{"formula": "monoclinic CuMgO2", "sg": "Cm", "xc": "vdW-DF-cx", "magnetic moment [μB per atom]": 0.24}
{"formula": "orthorhombic NiCo3Fe4", "sg": "Cmmm", "case": "-1% biaxial strain in the (001) plane", "xc": "DFT (LDA)", "magnetic moment [μB per atom]": 2.00}
{"formula": "cubic AgTi3", "sg": "Pm-3m", "case": "+2% biaxial strain in the (001) plane, other dimensions held", "xc": "DFT-PBEsol", "remark": "doubtful: differences from other cells or methods may come from unequal k-meshes, smearings or other settings", "magnetic moment [μB per atom]": 0.00}
{"formula": "monoclinic CrMo3N4", "sg": "C2/m", "case": "at 15 GPa", "xc": "DFT (LDA)", "magnetic moment [μB per atom]": 0.00}